formula & space group & theory & result \\
\hline
Ca3GeSe2S2 & R-3m, #166 & r2SCAN+rVV10 & mean atomic volume 23.5 Å^3/atom \\
K3Bi2V3O12 & C2/c, #15 & derived from HSE06, and from the study of self-trapping (r2SCAN, with the carrier's self-interaction removed), with any spin-orbit correction & calculated self-trapped electron level above the VBM (any SOC correction included in the gap) 1.97 eV \\